ordered Ge3Sn0.5Si1.5C3 (Pm), (001) biaxial strain, ε = +1% | HSE06 | maximum distance from Si to its first-shell neighbors: 2.035 Å | strain along the (001) plane normal: -0.310 %
Sc2MnCuSi4 (Amm2), (001) biaxial strain, ε = -2.4% | r²SCAN | maximum distance from Si to its first-shell neighbors: 3.126 Å | strain along the (001) plane normal: 1.606 %
ordered Si0.5Ge0.4Sn0.1 (Imm2), +1.2% uniaxial deformation along [001] | HSE06 | maximum distance from Si to its first-shell neighbors: 2.553 Å | average strain perpendicular to the loading direction: -0.315 %
ordered Sn0.2Ge0.4Si0.4 (Imm2), +1.5% uniaxial deformation along [100] | r²SCAN | maximum distance from Si to its first-shell neighbors: 2.577 Å | average strain perpendicular to the loading direction: -0.308 %
simple cubic Si, (001) biaxial strain, ε = +2.25% | PBEsol | maximum distance from Si to its first-shell neighbors: 2.574 Å
TiSi (Cmmm), +0.5% uniaxial deformation along [001] | r²SCAN | maximum distance from Si to its first-shell neighbors: 2.813 Å | average strain perpendicular to the loading direction: -0.170 %
Ag2HgSiSe2Te2 (Pm), -1.2% uniaxial deformation along [001] | r²SCAN | maximum distance from Si to its first-shell neighbors: 2.558 Å | average strain perpendicular to the loading direction: 0.431 %
Y6Si2PTe3 (C2/m), (001) biaxial strain, ε = +3% | r²SCAN | maximum distance from Si to its first-shell neighbors: 2.937 Å | strain along the (001) plane normal: -2.132 %
Ca3SiO (Pnma), -1.5% uniaxial strain along [100] | HSE06 | maximum distance from Si to its first-shell neighbors: 3.596 Å | average strain perpendicular to the loading direction: 0.253 %
FeSi2 (Cmce), (100) biaxial strain, ε = +3% | HSE06 | maximum distance from Si to its first-shell neighbors: 2.656 Å | strain along the (100) plane normal: -1.339 %
PdSiSe3 (C2/m), -1% uniaxial deformation along [100] | r²SCAN+rVV10 | maximum distance from Si to its first-shell neighbors: 2.305 Å
orthorhombic SiS2, (010) biaxial strain, ε = -1.5% | HSE06+D3 | maximum distance from Si to its first-shell neighbors: 2.120 Å | strain along the (010) plane normal: 1.008 %
Ag2HgSiS4 (Pmn21) | HSE06 | maximum distance from Si to its first-shell neighbors: 2.140 Å
V4Ru8Ga3Si (Pmmm) | r²SCAN | maximum distance from Si to its first-shell neighbors: 2.568 Å
TiCoSi (Pnma), P = 2 GPa | r²SCAN | maximum distance from Si to its first-shell neighbors: 2.613 Å | ΔV/V_0: -1.008 %
In4SiO8 (C2/m), at 8 GPa | r²SCAN | maximum distance from Si to its first-shell neighbors: 1.693 Å | ΔV/V_0: -7.967 %
Si13C (Imm2) | r²SCAN | maximum distance from Si to its first-shell neighbors: 2.376 Å
Si3GeC6 (Cm), +2.4% uniaxial strain along [100] | r²SCAN | maximum distance from Si to its first-shell neighbors: 1.999 Å | average strain perpendicular to the loading direction: -0.242 %
ZrNiSi3 (Cmmm), P = 3 GPa | r²SCAN | maximum distance from Si to its first-shell neighbors: 2.337 Å | ΔV/V_0: -1.858 %
TaNbNi2Si2 (Pmn21), at 4 GPa | r²SCAN | maximum distance from Si to its first-shell neighbors: 2.639 Å | ΔV/V_0: -1.670 %
Zr4Ta2SiC4 (C2/m), P = 4 GPa | r²SCAN | maximum distance from Si to its first-shell neighbors: 2.513 Å | ΔV/V_0: -2.097 %
SnGe2C3Si2 (P1), -1.2% biaxial strain in the (001) plane | HSE06 | maximum distance from Si to its first-shell neighbors: 1.961 Å | strain along the (001) plane normal: 0.916 %
NiSi2P3 (Imm2), -3% uniaxial deformation along [001] | r²SCAN | maximum distance from Si to its first-shell neighbors: 2.264 Å | average strain perpendicular to the loading direction: 1.062 %
VW2Si6 (Immm), P = 16 GPa | r²SCAN | maximum distance from Si to its first-shell neighbors: 2.621 Å | ΔV/V_0: -6.224 %
SiO2 (P212121) | r²SCAN | maximum distance from Si to its first-shell neighbors: 1.613 Å
PdNiPtSi2 (Pmc21), +1.2% biaxial strain in the (100) plane | r²SCAN | maximum distance from Si to its first-shell neighbors: 2.994 Å | strain along the (100) plane normal: -1.637 %
Zr3Ni4Ge2Si2 (Immm) | r²SCAN | maximum distance from Si to its first-shell neighbors: 2.365 Å
SiSe2 (Ibam) | HSE06+D3 | maximum distance from Si to its first-shell neighbors: 2.275 Å
Ge6Si5C5 (Cm), P = 4 GPa | PBEsol | maximum distance from Si to its first-shell neighbors: 1.934 Å | ΔV/V_0: -3.498 %
UCo2Si2 (Fmmm), (001) biaxial strain, ε = +2% | PBEsol | maximum distance from Si to its first-shell neighbors: 2.349 Å | strain along the (001) plane normal: -2.466 %
ZrNbSiGe (Pmmm), (100) biaxial strain, ε = +0.5% | r²SCAN | maximum distance from Si to its first-shell neighbors: 2.684 Å | strain along the (100) plane normal: -0.403 %
ordered Sn0.3Ge0.4Si0.3 (Imm2), (001) biaxial strain, ε = -0.75% | HSE06 | maximum distance from Si to its first-shell neighbors: 2.575 Å | strain along the (001) plane normal: 0.575 %